Calculated properties

We ran hybrid DFT (HSE06) on hexagonal TiNiGe (P-6m2) and found that its volume is 13.6 Å³ per atom.